We ran DFT-PBE on In2Ga2P3Sb (space group Amm2) (-0.8% uniaxial strain along [100]) and found that its ΔE vs. the undeformed cell is 0.463 meV per atom and its uniaxial tensile stress (negative in compression) is -0.712 GPa.

When Cs₂ClBr (space group P4/mmm) (-1.5% biaxial strain in the (001) plane) is calculated with PBEsol+D3(BJ), the electron effective mass m* is 0.49 m0.

We ran DFT-PBE on In₂Al₃AsSb₄ (space group Imm2) and found that its electron effective mass m* is 0.03 m0.

When P4O3S3 (space group C2) is calculated with MACE-MPA-0+D3(BJ) (machine-learned potential), the K0 is 21 GPa.